| Crystal | Space group | Theory | Result |
|---|---|---|---|
| C34H32Cl4CuN6O2 | P-1 | r²SCAN+rVV10 | 2p-projected electron count per C site in the occupied bands 2.8; centroid of the occupied C 2p PDOS (E_VBM = 0) -5.06 eV; 2p-projected electron count per O site in the occupied bands 4.4; centroid of the occupied O 2p PDOS (E_VBM = 0) -3.99 eV; 3p-projected electron count per Cl site in the occupied bands 5.4; centroid of the occupied Cl 3p PDOS (E_VBM = 0) -2.45 eV |
| MgLaTlTe3 | #63 | r²SCAN+rVV10 | 6s-projected electron count per Tl site in the occupied bands 2.0; centroid of the occupied Tl 6s PDOS (E_VBM = 0) -4.62 eV; 6p-projected electron count per Tl site in the occupied bands 1.0; 5d-projected electron count per La site in the occupied bands 1.9; 4f-projected electron count per La site in the occupied bands 0.2; centroid of the occupied La 4f PDOS (E_VBM = 0) -0.93 eV |
| Ni4V4NbP4 | #87 | r2SCAN meta-GGA | 3p-projected electron count per P site in the occupied bands 3.8; occupied P 3p band centre relative to EF -5.51 eV |
| PtSiSb | #14 | r2SCAN meta-GGA | 5p-projected electron count per Sb site in the occupied bands 3.3; centroid of the occupied Sb 5p PDOS (E_VBM = 0) -3.62 eV |